Calculated properties

Formula & Symmetry & System & Theory & Remark & Result \\
\hline
rhombohedral O6 Pb1 Ru1 Sc2 & No. 146 & - & PBEsol & - & net magnetic moment μ 0.2 Bohr magnetons per atom \\
rhombohedral F6 Sn1 Zn1 & No. 148 & +3% biaxial strain in the (0001) plane & vdW-DF-cx & - & theoretical E$_{gap}$ 3.9 eV \\
SrPtZn & P-6m2 & - & PBEsol & doubtful & mean carrier speed at the Fermi energy 6.331 10⁵ m/s \\
orthorhombic Cu3 Ni1 & No. 47 & - & r2SCAN & without LO-TO splitting & highest-frequency Γ mode without LO–TO splitting 275 cm⁻¹ \\